Compound; Space group; Case; Theory; Remark; γ_surf [J/m2]
Al5Sb3Te3; Pmm2; (010) surface; r2SCAN+rVV10; -; 0.7
chalcopyrite AgGaS₂ (110); I4̄2d, No. 122; -; DFT-r2SCAN; -; 0.5
orthorhombic Ga₂MgZn (211); Pnma, No. 62; -; DFT-r2SCAN; -; 0.7
CInZr₂ MAX phase (202̄1); P6₃/mmc, No. 194; -; DFT-r2SCAN; -; 1.8
orthorhombic Al₅Cu₅Sr₂ (011); Amm2, No. 38; -; DFT-r2SCAN; -; 1.1
monoclinic NiO₄W (120); P2/c, No. 13; -; DFT-r2SCAN; -; 1.0
rhombohedral H₃O₃Sc (134̄1); R3̄, No. 148; -; DFT-r2SCAN; -; 1.0
rhombohedral CTb₂Te (101̄7); R3̄m, No. 166; -; DFT-r2SCAN; -; 0.8
Ca2Au7Al3; P2/m; (100) surface, another cut; DFT-r2SCAN; -; 0.9
orthorhombic Hf₂P₃Pd₃ (101); Pnma, No. 62; -; DFT-r2SCAN; -; 1.2
orthorhombic Hf₅In₄Rh₂ (041); Pbam, No. 55; -; DFT-r2SCAN; -; 1.6
monoclinic AgCdInSe₃ (100); Cm, No. 8; -; r2SCAN+rVV10; may be polar; 0.5
orthorhombic BaCr₂O₄ (010); Pmmn, No. 59; -; DFT-r2SCAN; may be polar; 2.0
cubic OSc₂ (100); Fd3̄m, No. 227; -; DFT-r2SCAN; -; 1.1
rhombohedral Mn₃Si₂V₃ (112̄0); R3m, No. 160; -; DFT-r2SCAN; -; 2.2
tetragonal Sb₂TeY₃ (001); I4/mmm, No. 139; -; DFT-r2SCAN; -; 0.6